Simulation summary

[r²SCAN with semicore states] amorphous InGaZnO4 of low density (5.53 g/cm³), Zn atom (bonded to 4 O at 1.85 to 2.12 Å), defect-free, quenched sample 4 (remark: such values missed their lab check; a learned potential made the glass): QCC C_Q for Zn-67 = 30.3 MHz